GGA-PBE predicts that a neutral O-site vacancy (VO) (next to 6 Sr) in trigonal BaSr2O3 (space group P-3m1, no. 164) (supercell of 24 atoms) (remark: doubtful: the moment doesn't fit the electron count, so bands are partly filled on this k-mesh) has a net spin moment of the cell of 0.571 μB and a largest spin moment on one atom of 0.016 μB.
GGA-PBE gives a Sb atom occupying a Te lattice site (SbTe) (next to 6 Pb) in cubic EuPb3Te4 (space group Pm-3m, no. 221) (with 12.5% antimony) (remark: doubtful) a net spin moment of the cell of 13.09 μB.
rev-vdW-DF2 predicts that neutral antisite Se on the Mo sublattice (SeMo) (site 1 of 4) in trigonal Mo4SSe7 (space group P3m1, no. 156) (supercell of 36 atoms) (remark: doubtful) has a net spin moment of the cell of 0.141 μB and a largest spin moment on one atom of 0.039 μB.
GGA-PBE predicts that a Mo atom occupying a vanadium lattice site (Mo(V)) in cubic KVH3 (space group Pm-3m, no. 221) (sublattice concentration 1/8) has a net spin moment of the cell of 0.999 μB and a largest spin moment on one atom of 2.586 μB.
GGA-PBE predicts that a neutral N-site vacancy (VN) in willemite-II Si3N4 (supercell of 28 atoms) has a net spin moment of the cell of 0.999 μB and a largest spin moment on one atom of 0.095 μB.
GGA-PBE gives a Se atom occupying an As lattice site (SeAs) in tetragonal LiBeAs (space group P4/nmm, no. 129) (sublattice concentration 1/8) (remark: doubtful) a net spin moment of the cell of 0.106 μB and a largest spin moment on one atom of 0.003 μB.
DFT-LDA predicts that a C atom occupying a N lattice site (CN) (next to 1 In and 5 Sc) in tetragonal Sc3InN4 (space group P4/mmm, no. 123) (sublattice concentration 1/16) (remark: doubtful: the moment doesn't fit the electron count, so bands are partly filled on this k-mesh) has a net spin moment of the cell of 0.651 μB and a largest spin moment on one atom of 0.238 μB.
GGA-PBE predicts that neutral antisite Ga on the As sublattice (GaAs) (site 2 of 3) in triclinic Ga2Al2PAs3 (space group P1, no. 1) (supercell of 32 atoms) (remark: doubtful: the moment doesn't fit the electron count, so bands are partly filled on this k-mesh) has a net spin moment of the cell of 1.302 μB and a largest spin moment on one atom of 0.182 μB.